When Zn3BeS4 (space group P3m1, #156) is calculated with MGGAC, the conduction-band effective mass is 0.26 mₑ.
We ran DFT-r2SCAN on Sn4SSe2Te (space group R3m, #160) (remark: doubtful: the gap is so narrow that the bands may be inverted) and found that its conduction-band effective mass is 0.15 mₑ.